Simulation summary

compound & system & theory & remark & result \\
\hline
(010) YF3 surface & reaction Y* + TMEDA(g) → Y(TMEDA)* (TMEDA = tetramethylethylenediamine) at a top Y atom (originally bonded to 8 F), 1.66 nm² slab cell & rev-vdW-DF2//r²SCAN+rVV10 & not checked against measurements & reaction energy of the ligand's uptake -1.08 eV \\
splitting of a free GaH(AsH3) molecule into neutral Ga(AsH3) and H fragments & - & PBE0-D3(BJ)//ωB97X-D3(BJ) & not checked against measurements & bond dissociation energy at 0 K 2.68 eV \\
pristine (001) facet of monoclinic-phase HfO2 & ordered monolayer of the thiol C10H5F17S (R-SH → RS* + H*, R = 1H,1H,2H,2H-perfluorodecyl, H* on a surface anion), coverage 3.79 molecules nm⁻², 1 per surface cell & rev-vdW-DF2 & - & number of gauche bonds in the tails 0 per cell; mean number of bonds to the surface 2 per molecule; mean bond length from the molecule's S to the surface's Hf 2.75 Å \\
dissociation of gaseous B(NH2)2 into B(NH2) and NH2 & - & CCSD(T)//ωB97X-D3(BJ) & not checked against measurements & bond dissociation energy at 0 K 3.79 eV \\
wurtzite AlN with Y on 8.33% of the cation sites & (0001) film at 0% biaxial strain, one quasi-random Al44Y4N48 cell & DFT (PBEsol) & not checked against measurements & lattice constant a 3.174 Å; lattice constant c 5.024 Å \\
gaseous RhF2(OH) & name: difluoro(hydroxo)rhodium & B2GP-PLYP-D3(BJ)//ωB97X-D3(BJ) & - & electronic energy of the singlet relative to the triplet 0.28 eV \\
dissociative attachment process e + CHF2OCH3 → H⁻ + CHF2OCH2 in the gas phase & parent molecule: difluoromethyl methyl ether & ωB97M-V//ωB97X-D3(BJ) & not checked against measurements & thermochemical threshold energy at 0 K 3.47 eV \\
the reactant complex of the gas-phase protolysis NiCp2 + HCOOH → Ni(HCOO)Cp + CpH & triplet & ωB97X-D3(BJ) & - & H-C distance (bond that the reaction forms) 2.65 Å; H-C Mayer bond order (bond that the reaction forms) 0.00 \\
the gas-phase dissociative electron attachment e⁻ + ZrCl3 → ZrCl2 + Cl⁻ & - & PBE0-D3(BJ)//ωB97X-D3(BJ) & not checked against measurements & thermochemical threshold energy at 0 K 1.69 eV \\
Si(100)-(2×1), with one H on each dimer atom, after replacing 3.4 H per nm² by Br & reaction H(surface) + HBr(g) → Br(surface) + H2(g), 1.18 nm² cell & RPBE//r²SCAN+rVV10 & r2SCAN+rVV10 missed its lab check on metals & mean reaction energy (from zero up to this coverage) -0.68 eV; mean reaction energy (from 1.7 per nm² up to this coverage) -0.67 eV \\
amorphous oxide with a metal composition of In:Ga:Zn = 5:1:3 & O atom (neighbours Ga at 1.82 Å (which has 4 O), Ga at 1.87 Å (3 O), Zn at 2.04 Å (5 O); 3.13 Å from the defect) at an O vacancy (charge 0; the missing O was bonded to 1 Ga and 2 Zn; nearest metals Ga at 1.6 Å, Zn at 1.7 Å, Zn at 1.8 Å, In at 3.0 Å and Ga at 3.4 Å), 1 eV broadening applied, energy calibrant: measured ZnO peak & r²SCAN with a full core hole & such values missed their lab check; a learned potential made the glass & onset of the O K-edge absorption (where the cross-section reaches 0.25 Mb) 531.47 eV; centroid of the O K-edge absorption (over 528 to 548 eV) 538.86 eV; peak energy of the O K-edge absorption (1st of 2 peaks) 536.5 eV; peak energy of the O K-edge absorption (2nd of 2 peaks) 541.1 eV \\
amorphous oxide with a metal composition of In:Ga:Zn = 10:1:1 & In atom (bonded to 6 O; to 5 O without the defect; 2.72 Å from the defect) at interstitial H (charge +1; as a hydroxyl; nearest metals Zn at 2.2 Å, In at 2.5 Å, In at 2.6 Å, In at 2.7 Å and In at 2.9 Å) & r2SCAN meta-GGA & not checked against measurements; a learned potential made the glass; without the cell's charged background, about 0.2 eV higher per unit of positive charge; with the core hole its sign may differ & initial-state In 1s binding-energy shift (relative to its element's mean in the defect-free film) 0.01 eV; initial-state In 1s binding-energy shift (relative to the same atom without the defect) 0.04 eV \\
phosphorus-doped oxide (PSG) with 1 P per 8 Si (Si32P4O74 cell) & reaction Si-O + HF → Si-F + H-O of one molecule with one Si-O bond, one bond chosen as representative, 1.61 Å long, coordination 4 O at the attacked Si and 2 Si at the leaving O, angle at that O 162° & r²SCAN+rVV10 & this method missed its lab check on reaction energies; the glass is a bond-switching model & reaction energy (from the free gas and the empty glass, negative if favourable) -0.29 eV \\
2H-aluminium nitride & substitutional Sr impurity at the Al site & DD-RSH-CAM & a lower state may be missing; a further charge may be stable; this method missed its lab check & highest stable charge 2 e; lowest stable charge -1 e \\
reaction Co(CH3N(CH3)CH2CHN(CH3)CH3)Cl* → Co(CH3N(CH3)CH2CHN(CH3)CH3)* + Cl* on Co(0001) & - & RPBE//rev-vdW-DF2 & - & activation barrier from the adsorbed reactant 0.16 eV \\
tetragonal ZrO2 (P42/nmc) & epitaxially strained to the (011) plane of the polar phase at +1% biaxial strain, in its own lowest-energy orientation & r²SCAN+rVV10 & - & effective coordination number of Zr 6.2; mean bond length of Zr 2.143 Å; effective coordination number of O 3.1; mean bond length of O 2.143 Å \\
amorphous SiO2 bearing 4.1 silicon-bound CH3 groups per square nanometer & C atom (in C2H4; bonded to 2 H and C, and to Si of the surface) of reacted C2H4 (turned into C3H7 (with CH3 from the slab, on Si)), adsorption density 0.69 nm⁻² & r²SCAN+rVV10 & one small patch, and a learned potential made the glass; other products may be lower & bond length C-H 1.10 Å; bond length C-C 1.54 Å; bond length C-Si (to the surface) 1.85 Å; height above the adsorbate-free surface's top heavy atom -0.3 Å \\
gaseous GaMe(NEt2) & name: (diethylamido)(methyl)gallium & ωB97M-V//ωB97X-D3(BJ) & not checked against measurements & vertical ionization energy 7.07 eV; adiabatic ionization energy 5.63 eV; vertical electron affinity 0.72 eV; adiabatic electron affinity 1.31 eV; anion vertical detachment energy 1.64 eV \\
the gas-phase reaction HfEt4 + H2O → HfEt3(OH) + C2H6 & - & transition-state theory on r²SCAN-D4//PBE0-D3(BJ) & not checked against measurements; the reactants first form a complex; the barrier from the reactants' complex may be much higher & log10 of the rate per molecule in s⁻¹ under 100 Pa of the co-reactant (200 °C) 4.0; log10 of the rate per molecule in s⁻¹ under 100 Pa of the co-reactant (300 °C) 3.6; log10 of the rate per molecule in s⁻¹ under 100 Pa of the co-reactant (400 °C) 3.4 \\
gas-phase dissociative ionization e⁻ + AlMe3(NH3) → AlMe3⁺ + NH3 + 2 e⁻ & - & B2GP-PLYP-D3(BJ)//ωB97X-D3(BJ) & not checked against measurements & thermochemical threshold energy at 0 K 9.82 eV \\
Si–N bond cleavage by H2O, aided by H2PO4⁻(aq), in the Si(NH2)3-NHSiH3 cluster model of silicon nitride & 3 extra explicit H2O, [etchant] = 1 M, associative pathway & r²SCAN-D4/SMD//B3LYP-D4 & this method missed its lab check & Gibbs energy of the third intermediate relative to the separated reactants (adduct, 25 °C) -24.6 kJ/mol; Gibbs energy of the fourth transition state relative to the separated reactants (Si-N breaks, 25 °C) -12.3 kJ/mol; Gibbs energy of the product complex relative to the separated reactants (25 °C) -31.0 kJ/mol \\
one iron atom on free-standing monolayer 1H-WSe2 with a vacancy of one tungsten and all its six selenium neighbours & - & HSE06+rVV10 on r²SCAN+rVV10 geometries & the same calculation in r2SCAN+rVV10 missed its lab check; the empty opening is metastable & binding energy (at its deepest site, against the free atom, positive if bound) 4.94 eV; energy relative to an adatom on the pristine sheet (at its deepest site) -4.59 eV \\
interstitial F in amorphous InGaZnO4 & at a site where it rests at charge -1 as a fluoride ion, with F bonded to In at 2.21 Å, In at 2.32 Å, Fermi level at the conduction band minimum, against ½F2 & HSE06 (relaxed in HSE06) & a learned potential made the glass; not checked against measurements; one site in one model & formation energy (charge -1) -3.00 eV \\
gas-phase dissociative ionization e⁻ + Ta(allyl)Cl4 → TaCl4⁺ + allyl + 2 e⁻ & - & PBE0-D3(BJ)//ωB97X-D3(BJ) & not checked against measurements & thermochemical threshold energy at 0 K 8.97 eV \\
Ru (0001), bare & reaction [C4H9S]* + Ti(NMe2)4 → NMe2* + [C4H9S]Ti(NMe2)3 (Ti(NMe2)4 = tetrakis(dimethylamido)titanium) at a full inhibitor layer of butanethiol (bound by BuSH → C4H9S* + ½ H2; 5.7 per nm²), in-plane cell area 1.57 nm², pressure of the gas 10 Pa & transition-state theory on optB88-vdW//r²SCAN+rVV10 & not checked against measurements; a structure isn't fully relaxed; a surface atom is drawn up, over an unknown barrier; an inhibitor lifts off the surface, over an unknown barrier; from a constrained structure, not a true saddle; its electronic state is in doubt; with estimated vibrations & log10 of the rate constant of the reaction from the adsorbed state in s⁻¹ (250 °C) -54.7 \\
pseudomorphic Ir on TiN(111), with a full layer of O in the places of the next N & - & r²SCAN+rVV10 & this method missed its lab check on wetting; an idealized termination & energy per atom to add monolayer 1 from the unstrained bulk metal (negative if it wets) 2.92 eV; energy per atom to add monolayer 2 from the unstrained bulk metal 0.06 eV; energy per atom to add monolayer 3 from the unstrained bulk metal 0.39 eV; change in surface energy from the first monolayer, against the bulk metal 6.05 J/m²; binding energy per atom of the first monolayer against free atoms (positive if bound) 4.66 eV \\
reaction [Pt(H2O)4]²⁺ + NO3⁻ ⇌ [Pt(NO3)(H2O)3]⁺ + H2O in aqueous solution & ligand, in any protonation state: nitrate & PBE0-D3(BJ)/SMD//B3LYP-D4 with 12 explicit outer waters & the same calculation in ωB97M-V/SMD missed its lab check; the method's mean absolute error on like measurements is 2.2 log units & log10 of the binding constant at 25 °C 0.7 \\
otherwise hydrogen-covered (000-1) face of 4H-SiC with bilayer steps & reaction PH3(g) → PH2* + H* (dissociative adsorption) at two neighbouring atoms of a step's edge (bare Si and bare Si), in-plane supercell area 2.62 nm² & r²SCAN+rVV10 & - & Bader charge of the reacting P atom at the transition state 1.31 e; Bader charge of the reacting H atom at the transition state -0.43 e \\
the reaction SiH3OCH(CH3)2* → CH3CH(CH3)O* + SiH3* on Si-terminated C54-TiSi2(111) & - & harmonic transition-state theory on rev-vdW-DF2 & this method missed its lab check on barriers; a lower path, on which other bonds change too, may exist; the barrier may be too low, as DFT didn't follow the whole path; DFT didn't follow the whole path & log10 of the forward rate constant in s⁻¹ (200 °C) 5.0; log10 of the forward rate constant in s⁻¹ (300 °C) 6.1; log10 of the forward rate constant in s⁻¹ (400 °C) 6.8; log10 of the backward rate constant in s⁻¹ (300 °C, per site at unit coverages) 4.6; log10 of the reaction probability per collision from the gas (300 °C) -5.6 \\
interstitial C segregated to the Al3Sc(111)/α-quartz SiO2(0001) interface with O termination of the SiO2 & area per solute 0.87 nm², supercell with 3:4 surface cells, rotation angle 30°, in-plane strains in SiO2 of 1.7% and 1.7% & r2SCAN meta-GGA & not checked against measurements; an idealized interface, with no sites tried inside the SiO2; the partner has distorted; a lower structure may exist & segregation energy from an interstitial site in bulk Al3Sc (negative if bound) (most stable site) -1.42 eV \\
twin boundary on the (201) plane of β-Ga2O3 & - & DFT (PBEsol) & not checked against measurements; may depend on the cell's size & work of separation 1.67 J/m² \\
the reaction MoO2Cl2* → MoO2Cl* + Cl* on Si-terminated Mo3Si(110) & - & harmonic transition-state theory on r²SCAN+rVV10//rev-vdW-DF2 & the same calculation in rev-vdW-DF2 missed its lab check on barriers; it probably has a faster way to split & log10 of the forward rate constant in s⁻¹ (200 °C) 9.7; log10 of the forward rate constant in s⁻¹ (300 °C) 10.2; log10 of the forward rate constant in s⁻¹ (400 °C) 10.6; log10 of the backward rate constant in s⁻¹ (300 °C, per site at unit coverages) 8.2; log10 of the reaction probability per collision from the gas (300 °C) 0.0 \\